Formula & Symmetry & System & Theory & Remark & Ionization energy [eV] \\
\hline
Li2TlCl3 & Immm & (010) slab, slab thickness = 12.8 Å & LDA & - & 6.65 \\
WMo2S5Te & Cm & sheet, 2-layer & rVV10 & doubtful & 4.53 \\
AuSn4Sb3 & Pmn2_1 & (110) slab, slab thickness = 12.0 Å & GGA-PBEsol & - & 4.45 \\
Ag2SeO4 & Fddd & (001) slab, slab thickness = 12.5 Å & r²SCAN+D3(BJ) & - & 6.51 \\
Bi2InO4F & C2/m & (010) surface, 3.4 Å film & r²SCAN+D3(BJ) & - & 6.63 \\
LaAgOSe & P4/nmm & (100) slab, slab thickness = 6.1 Å & r²SCAN & - & 3.70 \\
Li2O & P4_2/mnm & (001) slab, slab thickness = 13.8 Å & mTASK & - & 4.67 \\
InGa2BAs4 & R3m & (11-20) slab, slab thickness = 7.8 Å & r²SCAN+D3(BJ) & - & 5.07 \\
CdHg2Zn2Te5 & I-4m2 & (100) surface, 4.5 Å film & HISS & - & 5.76 \\
RbKNaSb & F-43m & (110) slab, slab thickness = 5.8 Å & HISS & - & 2.11 \\
Rb2KAt3 & P-3m1 & (11-20) slab, slab thickness = 10.4 Å & HSE & - & 5.70 \\
Ag2PbBr4 & C2/m & (110) slab, slab thickness = 4.2 Å & GGA-PBEsol & - & 6.31 \\
Ba2AuP & Fm-3m & (110) slab, slab thickness = 16.5 Å & GGA-PBEsol & - & 2.93 \\
KAs2 & C2/m & (110) surface, 13.7 Å film & HISS & - & 4.29 \\
Sc3GaN4 & C2/m & (010) slab, slab thickness = 7.8 Å & HSE12+SOC & - & 4.25 \\
Pb3Sn2S2Se3 & R3m & (11-20) slab, slab thickness = 4.2 Å & HSE & - & 5.02 \\